elemental silicon (Si), In_Si–Zn_Si center, charge 0, spin 1/2, about Cs symmetry, nucleus: Si with 3 Si at 2.32 to 2.36 Å and 1 In at 2.54 Å, 4.56 Å from the atom with the most spin, mean of 2 alike by HSE06 (remark: the cell is far too small for this state) -> local spin population from Voronoi analysis 0.043 electrons, s-orbital spin population in the atom's PAW sphere 0.001 electrons, p-orbital spin population in the atom's PAW sphere 0.019 electrons, d-orbital spin population in the atom's PAW sphere 0.001 electrons
4H-carborundum, B_Si–Oᵢ center, 4H polytype, charge 0, spin 1/2, on the hexagonal site of Si, about C1 symmetry, nucleus: C with 4 Si at 1.87 to 1.89 Å, 2.83 Å from the atom with the most spin, mean of 2 alike by r2SCAN on HSE06 geometries -> local spin population from Voronoi analysis 0.045 electrons
germanium (Ge), V_Ge center, at the measured lattice, charge -1, spin 1/2, about Cs symmetry, nucleus: Ge with 4 Ge at 2.45 to 2.49 Å, 2.49 Å from the atom with the most spin by PBEsol on HSE06 geometries (remark: probably depends on the cell's size; sensitive to the k-mesh) -> local spin population from Voronoi analysis 0.021 electrons
bixbyite diindium trioxide, N_O–Fᵢ center, charge -1, spin 1/2, about C1 symmetry, nucleus: In with 5 O at 2.14 to 2.29 Å and 1 N at 2.18 Å, 2.18 Å from the atom with the most spin by HSE06 (remark: a lower, rearranged state exists) -> local spin population from Voronoi analysis -0.005 electrons, s-orbital spin population in the atom's PAW sphere -0.006 electrons, p-orbital spin population in the atom's PAW sphere -0.006 electrons, d-orbital spin population in the atom's PAW sphere 0.001 electrons
indium monophosphide (InP), V_P center, charge +2, spin 1/2, about C3v symmetry, nucleus: P with 4 In at 2.55 to 2.56 Å, 6.27 Å from the atom with the most spin, mean of 6 alike by HSE06 (remark: this charge is never the stable one) -> local spin population from Voronoi analysis 0.004 electrons, s-orbital spin population in the atom's PAW sphere 0.001 electrons, p-orbital spin population in the atom's PAW sphere 0.001 electrons
indium gallium zinc oxide (InGaZnO₄) (P2/m), Fᵢ center, Ga and Zn ordered in rows, charge +2, spin 3/2, about Cs symmetry, nucleus: In with 6 O at 2.14 to 2.25 Å, 6.61 Å from the atom with the most spin, mean of 2 alike by r2SCAN on HSE06 geometries -> local spin population from Voronoi analysis -0.001 electrons
α-quartz SiO2 (P3221), Sc on Si's site, charge 0, spin 1/2, about C1 symmetry, nucleus: O with 1 Si at 1.59 Å and 1 Sc at 1.91 Å, 2.94 Å from the atom with the most spin by r2SCAN on HSE06 geometries (remark: HSE06, which gave the structure, may spread the hole too far) -> local spin population from Voronoi analysis 0.126 electrons
beta-trisilicon tetranitride, Pt_Si center, charge -3, spin 1/2, about C1 symmetry, nucleus: Si with 4 N at 1.66 to 1.77 Å, 3.26 Å from the atom with the most spin by r2SCAN on HSE06 geometries -> local spin population from Voronoi analysis 0.007 electrons